[DFT-r2SCAN] Li2CuNbS4 [P-42m]: volume = 25.2 Å³ per atom